Calculated properties

crystal  space group  method  effective mass of electrons [m_0]
monoclinic C22H12S  P21  r2SCAN+rVV10  6.30
trigonal LaGaPoO6  P-31c  DFT (r2SCAN)  0.85
orthorhombic AmZrF6  Cmme  DFT (r2SCAN)  13.00
monoclinic Ba4As2BrCl  P2/m  r2SCAN+rVV10  0.46